Simulation summary

1. Cl diffusion in the fcc Au matrix, away from grain boundaries: r²SCAN (remark: this method missed its lab check) Cl_Au–V_Au pair migration barrier 0.74 eV